First-principles data

When monoclinic SrNbVO$_6$ in C2, #5 is calculated with r²SCAN, the volumetric mass density is 4.07 g/cm3, the energy relative to competing phases is 22 meV atom⁻¹ and the crystal binding energy relative to isolated atoms is 6.29 eV atom⁻¹.
We ran r²SCAN on MgRu5 in Pm and found that its volumetric mass density is 9.89 g/cm3, its energy relative to competing phases is 67 meV atom⁻¹, its crystal binding energy relative to isolated atoms is 5.50 eV atom⁻¹ and its DOS(E$_F$) is 0.76 per eV per atom.
We ran r²SCAN+rVV10 on SrC3 in C2/m and found that its volumetric mass density is 3.87 g/cm3, its energy relative to competing phases is 63 meV atom⁻¹, its crystal binding energy relative to isolated atoms is 6.34 eV atom⁻¹ and its DOS(E$_F$) is 0.15 per eV per atom.
We ran r²SCAN+rVV10 on orthorhombic Ni$_2$ZrS$_4$ in Cmmm, #65 and found that its volumetric mass density is 4.64 g/cm3, its energy relative to competing phases is 116 meV atom⁻¹ and its crystal binding energy relative to isolated atoms is 4.96 eV atom⁻¹.